Calculated properties

clean W(110) surface, reaction Mo(PhEt)2 → C16H19Mo* + H* (by C-H scission; Mo(PhEt)2 = bis(ethylbenzene)molybdenum) at a full inhibitor layer of trimethoxy(propyl)silane (bound by Si(nPr)(OMe)3 → SiC5H13O2* + CH2O* + ½ H2; 2.0 per nm²), 1.48 nm² cell, gas at 10 Pa
functional: transition-state theory on r2SCAN+rVV10
remark: not checked against measurements; the inhibitors move aside, over an unknown barrier; with estimated vibrations
Arrhenius parameter Ea for the rate constant from the adsorbed state at 250 °C: 1.92 eV
log10(ν / s⁻¹) of the reaction out of the adsorbed state at 250 °C: 11.6
common logarithm of the forward reaction rate coefficient (per second, from the adsorbed state) at 250 °C: -6.9
common logarithm of the rate coefficient for the reverse process (per second) at 250 °C: 7.0
log10 of the reactive sticking coefficient at 250 °C: -18.0

the reaction SiHCl2* → SiCl2* + H* on Ru(0001)
functional: harmonic transition-state theory on RPBE//rev-vdW-DF2
log10 of the forward rate constant in s⁻¹ at 200 °C: 13.0
log10 of the forward rate constant in s⁻¹ at 300 °C: 13.0
log10 of the forward rate constant in s⁻¹ at 400 °C: 13.0
log10 of the backward rate constant in site⁻¹ s⁻¹ at 300 °C and unit coverages: 11.9

SiH₂Cl₂ on partially silylated alpha-cristobalite SiO₂(101) with 2.4 OSiMe3 and 2.4 OH per nm², coverage 0.61 per nm², intact
functional: RPA@PBEsol//r2SCAN+rVV10
remark: not checked against measurements; distant slab atoms move, so it may depend on the cell's size; one of several forms of this termination
adsorption energy (negative if bound): -0.27 eV

Pca2₁ HfO₂ with 3.12% Y on cation sites and 1.56% F on anion sites, stress-free, one quasi-random Hf31YO63F cell, uniform polarization reversal with oxygen crossing the cation planes, through Pbcm
functional: r2SCAN+rVV10
remark: this method missed its lab check; real films switch at far lower fields
forward intrinsic coercive field (maximum-slope estimate from the switching path): 17.2 MV/cm
backward-switching intrinsic Ec, from the steepest gradient of the energy–polarization path: 17.2 MV/cm

a 5-layer stack of GaS in AbbA CaaC AbbA CaaC AbbA stacking, sites lettered from the bottom, anions in capitals
functional: optB86b-vdW
remark: not checked against measurements
lattice const. (fixed to the 1L value): 3.592 Å
binding energy per interface between layers: 19.28 meV/Å^2
electrostatic potential offset between vacuum plateaus (top minus bottom): 0.0 mV
out-of-plane dipole moment per unit area P_2D (positive upward): 0.000 pC/m

gaseous TiH(NHMe)3, name: hydridotris(methylamido)titanium
functional: binary-encounter-Bethe (BEB) theory on Hartree-Fock orbitals with an ωB97M-V threshold
remark: not checked against measurements; Hartree-Fock's electronic state may differ from DFT's
⟨σ_ion v⟩ for Maxwellian electrons at kT_e = 2 eV: 8.5e-16 m³/s
⟨σ_ion v⟩ for Maxwellian electrons at kT_e = 3 eV: 5.5e-15 m³/s
⟨σ_ion v⟩ for Maxwellian electrons at kT_e = 5 eV: 3.1e-14 m³/s
⟨σ_ion v⟩ for Maxwellian electrons at kT_e = 10 eV: 1.5e-13 m³/s

aqueous half-reaction [Cu(CH4N2O)(H2O)5]²⁺ + e⁻ ⇌ [Cu(CH4N2O)(H2O)2]⁺ + 3 H2O, ligand, in any protonation state: urea
functional: PBE0-D3(BJ)/SMD//B3LYP-D4 with no outer waters and a literature proton hydration energy
remark: the same calculation in ωB97M-V/SMD missed its lab check; the method's mean absolute error on like measurements is 0.38 V
standard reduction potential E° versus the standard hydrogen electrode: 0.50 V

w-AlN:La with La at 16.7% of cation sites, (0001) film at +3% biaxial strain, one quasi-random Al40La8N48 cell
functional: PBEsol
remark: not checked against measurements
√(C33^D/ρ): 8.10 km/s

electron-impact cracking of HOI gas to IO⁺ + H + 2e⁻
functional: B2GP-PLYP-D3(BJ)//ωB97X-D3(BJ)
remark: not checked against measurements
thermodynamic threshold energy at 0 K: 13.68 eV

rhenium-doped 2H-MoS₂ (P63/mmc) at a doping concentration of 2.3×10²¹ cm⁻³ (12.5% of Mo sites), bulk layered crystal, periodic array of neutral dopants, at the undoped r2SCAN+rVV10 lattice, no spin-orbit coupling
functional: LAK on r2SCAN+rVV10 geometries
remark: not checked against measurements
number of free electrons per dopant atom: 1

amorphous Ga-Zn-O with Ga:Zn = 2:1, Zn atom (neighbours O at 1.98, 1.98, 2.06 and 2.15 Å; nearest metal Ga at 2.82 Å; 2.01 Å from the defect) at an O vacancy (charge +1; the missing O was bonded to 2 Ga and 1 Zn; nearest metals Ga at 1.6 Å, Zn at 2.0 Å, Ga at 2.5 Å, Zn at 2.9 Å and Ga at 3.1 Å)
functional: LAK on r2SCAN geometries
remark: a learned potential made the glass; this form is never the stable one in HSE06
atomic s spin population ρs in the PAW sphere: 0.008 electrons
α minus β p-electron population in the atom's PAW sphere: 0.007 electrons
net spin of d character in the atom's projector augmented-wave sphere: 0.013 electrons

cubic copper (Fm3̄m), substitutional-interstitial F-H pair (F on the Cu site), 108-site supercell, 4.36 Å apart, sharing no host neighbours, H beside 6 Cu
functional: r2SCAN
change in relaxation volume upon pair formation: 0.3 Å^3
greatest distance moved by a host atom: 0.07 Å
F Bader charge: -0.75 e
shortest fluorine-copper distance: 2.22 Å
off-center displacement of F: 0.45 Å
H Bader charge: -0.28 e

perovskite-phase BaZrO₃, (111) film at -2% biaxial strain, space group P-1
functional: r2SCAN+rVV10
remark: not checked against measurements; its symmetry isn't settled
ΔE_strain relative to the unstrained structure: 58.0 meV per formula unit
mean of the two in-plane principal stresses (tension taken as positive): -6.4 GPa

Br–Ru pair (neutral atoms, isolated), lowest electronic state found, relative to the separate atoms
functional: scalar-relativistic Hartree-Fock
remark: not checked against measurements
interaction energy ΔE_int at 0.7 Å: 736.6 eV
interaction energy ΔE_int at 0.8 Å: 459.0 eV
interaction energy ΔE_int at 0.9 Å: 291.4 eV
interaction energy ΔE_int at 1 Å: 185.4 eV
interaction energy ΔE_int at 1.1 Å: 117.1 eV
interaction energy ΔE_int at 1.2 Å: 74.83 eV

InGaZnO₄ (amorphous, low density, 5.53 g/cm³), In atom (bonded to 6 O; 3.55 Å from the defect) at interstitial H (charge -1; as a hydroxyl; nearest metals Zn at 2.5 Å, Zn at 2.5 Å, In at 2.6 Å, Ga at 2.7 Å and Ga at 2.9 Å)
functional: r2SCAN
remark: not checked against measurements; a learned potential made the glass; metals trap two of the electrons, and in HSE06 such forms are almost never as stable as charge +1; without the cell's charged background, about 0.2 eV higher per unit of positive charge; with the core hole its sign may differ
initial-state In 1s core-level binding energy shift relative to the In average in the defect-free film: -0.35 eV
initial-state ΔBE(In 1s) vs. the same atom without the defect: -0.13 eV

4H-silicon carbide, B on the C site, 4H polytype, charge +1, spin 1, on the quasi-cubic site of C, about Cs symmetry, nucleus: Si with 3 C at 1.86 to 1.89 Å and 1 B at 2.01 Å, 2.01 Å from the atom with the most spin, mean of 2 alike
functional: DD-PBE0 on HSE06 geometries
remark: the ground state is unsure
local spin population from Voronoi analysis: 0.082 electrons